Mn3WO6 (space group R-3) / DFT-r2SCAN / magnetization allowing for noncollinear spins: 0.00 T / stabilisation of the most favourable collinear or non-collinear magnetic structure with respect to FM: 34 meV per magnetic atom
Mn3Al2Ge (space group Cmmm) / DFT-r2SCAN / magnetization allowing for noncollinear spins: 0.00 T / stabilisation of the most favourable collinear or non-collinear magnetic structure with respect to FM: 111 meV per magnetic atom